DFT results

| Compound | Case | Functional | Remark | Result |
|---|---|---|---|---|
| amorphous InGaZnO4 of low density (5.53 g/cm³) | In atom (bonded to 5 O at 2.10 to 2.24 Å), defect-free, quenched sample 5 | LAK on r2SCAN geometries | such values missed their lab check, which had only other elements; a learned potential made the glass | C_Q(¹¹⁵In) -142 MHz |
| amorphous In-Ga-Zn oxide (In:Ga:Zn = 4:1:1) | In atom (bonded to 6 O; to 5 O without the defect; 2.72 Å from the defect) at an O vacancy (charge +2; the missing O was bonded to 4 In; nearest metals In at 2.2 Å, In at 2.2 Å, In at 2.7 Å, In at 3.4 Å and In at 3.7 Å) | LAK on r2SCAN geometries | such values missed their lab check, which had only other elements; a learned potential made the glass; includes a lasting rearrangement of the glass; the sign means little, as η is near 1 | C_Q(¹¹⁵In) 325 MHz |
| In$_{2}$O$_{3}$ in the amorphous state | In atom (with a share of the trapped electrons; neighbours O at 2.15, 2.23, 2.24, 2.36 and 2.36 Å; nearest metal In at 2.85 Å; 3.03 Å from the defect) at interstitial H (charge -1; as a hydroxyl; nearest metals In at 2.2 Å, In at 2.4 Å, In at 2.5 Å, In at 3.0 Å and In at 3.4 Å) | HSE06 on r2SCAN geometries | such values missed their lab check, which had only other elements; a learned potential made the glass; it may ionize in a larger cell; metals trap two of the electrons, and in HSE06 such forms are almost never as stable as charge +1 | C_Q(¹¹⁵In) -64 MHz; EFG tensor asymmetry 0.75 |
| non-crystalline In-Zn oxide of metal composition In:Zn = 1:1 | In atom (bonded to 6 O; 3.24 Å from the defect) at interstitial H (charge -1; as H on metal; nearest metals Zn at 1.6 Å, Zn at 1.8 Å, In at 2.6 Å, In at 2.8 Å and Zn at 3.2 Å) | r²SCAN | such values missed their lab check, which had only other elements; a learned potential made the glass; usually not the lowest form at this charge; includes a lasting rearrangement of the glass | C_Q(¹¹⁵In) 257 MHz; EFG tensor asymmetry 0.88 |